Calculated properties

formula & symmetry & functional & one-dimensional rms displacement of Cd atoms at 0 K [Å] & one-dimensional rms displacement of In atoms at 0 K [Å] & one-dimensional rms displacement of As atoms at 0 K [Å] & one-dimensional rms displacement of S atoms at 0 K [Å] \\
\hline
CdIn$_4$As$_4$S & R3m & r²SCAN+rVV10 & 0.047 & 0.042 & 0.044 & 0.054 \\